HfTaSi2(11-20) slab in R-3m, 3.7-Å-thick slab / GGA-PBE (remark: doubtful: it includes the strain energy of another functional's geometry) / surface energy: 1.7 J/m²
CuZnSn(110) slab in Fmmm, 4.5-Å-thick slab / GGA-PBEsol (remark: doubtful: it includes the strain energy of another functional's geometry) / surface energy: 1.0 J/m²